{"compound": "*CH3C(C)CHC(CH)CH3 + *O → *CH3C(CH)CHC(C)CH2 + *OH on Ru(10-15)", "method": "RPBE//rev-vdW-DF2", "barrier height from the separately adsorbed reactants [eV]": 1.29}
{"compound": "*CH3C + *O → *CH2C + *OH on Mo(111)", "method": "rev-vdW-DF2", "remark": "this method missed its lab check", "barrier height from the separately adsorbed reactants [eV]": 0.95}
{"compound": "*Rh(C2H5)Cl2 + *H → *RhCl2 + *C2H6 on Rh(111)", "method": "optB88-vdW//rev-vdW-DF2", "remark": "the same calculation in rev-vdW-DF2 missed its lab check", "barrier height from the separately adsorbed reactants [eV]": 0.80}
{"compound": "reaction of adsorbed cyclo[CH2CHCHCHCHCHCHCH] with adsorbed O to adsorbed cyclo[CHCHCHCHCHCHCHCH] and OH on Cu(111)", "method": "rev-vdW-DF2", "remark": "this method missed its lab check", "barrier height from the separately adsorbed reactants [eV]": 0.48}
{"compound": "*IrCl(CO)3 + *O → *IrCl(CO)2 + *CO2 on Ir(111)", "method": "r²SCAN+rVV10//rev-vdW-DF2", "remark": "the same calculation in rev-vdW-DF2 missed its lab check; the saddle is only one stage's, and another may be higher; DFT didn't follow the whole path", "barrier height from the separately adsorbed reactants [eV]": 1.29}